Computed values

According to r²SCAN+rVV10, the etch step (*O)3Si(NH2) + HF(g) + H2O(g) → (*O)2SiF(NH2) + *OH + H2O(g) (HF breaking the Si-O back bond, with H2O as the proton's relay) on (101) surface of α-cristobalite SiO2 with a single-silanol density of 4.9 nm⁻² (in-plane cell area of 1.63 nm²) has a vacuum-aligned HOMO level of the starting slab of -7.46 eV, a lowest unoccupied level of the slab relative to the vacuum level before reaction of -1.41 eV, a vacuum-aligned highest occupied level of the product slab, free of gaseous products of -7.64 eV and an E_LUMO − E_vac of the slab (after the step, any gaseous product desorbed) of -1.40 eV.
At the r²SCAN+rVV10 level, the etch step *GaF3 + HCl(g) → *GaF3-Cl + H (on 1 O) (HCl splitting its H-Cl bond) on fluorinated β-Ga2O3(010), with 2.9 terminal F and 8.7 bridging F per nm² (in-plane cell area of 1.37 nm²) (remark: the surface is metastable, as it has a lower form) shows a vacuum-aligned HOMO level of the starting slab of -8.95 eV, a lowest unoccupied level of the slab relative to the vacuum level before reaction of -5.68 eV and an out-of-plane dipole change per cell at the transition state (relative to the surface before reaction, positive outwards) of -0.28 e Å.
According to r²SCAN+rVV10, the GaF3(01-12) surface at a six-coordinate site (cell area 2.01 nm²) has a highest occupied energy level of the slab with respect to vacuum of -10.25 eV and a vacuum-aligned CBM energy of the slab of -5.76 eV.
According to r²SCAN+rVV10, a full inhibitor layer of butanethiol (bound by BuSH + OH* → C4H9S* + H2O) on OH- and H-passivated Si(100)-(2×1) with one of each on every dimer and the OH groups lined up on a single side of the row (1.18 nm² supercell, coverage of 3.4 molecules/nm²) (remark: this layer may not form) has a vacuum-aligned highest occupied level of the slab of -4.66 eV and a slab CBM position on the absolute (vacuum) energy scale of -3.24 eV.